{"compound": "freestanding (001)-oriented tetragonal HfO₂ (P42/nmc) thin film with a thickness of 8 cation layers", "system": "indexed with a = 3.6 Å, b = 3.6 Å, c = 5.2 Å, 2 × (O → 2 F) per 25 Å² surface cell on each side", "method": "one-shot HSE06 on r2SCAN+rVV10 orbitals and geometries", "remark": "not checked against measurements; it may have no barrier to the lower form; only metastable", "surface energy σ (mean of both faces, relative to the crystal and free HF and H2O at 0 K) [J/m^2]": -0.76, "excess energy over the bulk monoclinic (P21/c) polymorph and free HF and H₂O molecules at 0 K [meV per cation]": 4.1, "ΔE per O → 2 F exchange vs. the bare slab (HF in, H₂O out, negative if favorable) [eV]": -1.665, "change in ionization potential relative to the bare film (from the bulk VBM, averaged over both surfaces) [eV]": 0.43}
{"compound": "unsupported (111) nanosheet comprising 5 cationic layers of orthorhombic Pbcn-Hf₀.₅Zr₀.₅O₂", "system": "2 H₂O adsorbed on each side of the slab per 48 Å² cell, Hf and Zr on alternating planes, indexed to a 4.9 × 5.7 × 5.2 Å bulk cell", "method": "r2SCAN+rVV10", "remark": "this method missed its lab check; it may have no barrier to the lower form; only metastable", "surface energy σ (mean of both faces, relative to the crystal and free H2O at 0 K) [J/m^2]": 0.35}
{"compound": "cobalt", "space_group": "P6₃/mmc", "system": "(20-21)-oriented surface, vicinal, unreconstructed, terrace plane: (10-11), terrace termination: short d12, edge termination: 2nd lowest PBEsol energy, min. CN: 6 (Co)", "experimental value": "Co (Fm-3m): mean surface energy 1.95 J/m² (solid-vapour, near melting point)", "method": "DFT-PBEsol", "remark": "not checked against measurements", "surface energy σ [J/m^2]": 3.17}
{"compound": "substrate-free cubic CeO₂ film (Fm-3m fluorite phase, (100) orientation, 6 cation layers)", "system": "29 Å² surface cell, 3 HF added to each of the top and bottom faces", "method": "r2SCAN+rVV10", "remark": "not checked against measurements", "surface energy σ (mean of both faces, relative to the crystal and free HF at 0 K) [J/m^2]": -1.16, "ΔE relative to bulk Fm-3m fluorite and free HF (0 K) [meV per cation]": -354.3, "energy of adsorption on the initially bare film, per HF (negative when energetically favoured) [eV]": -1.884}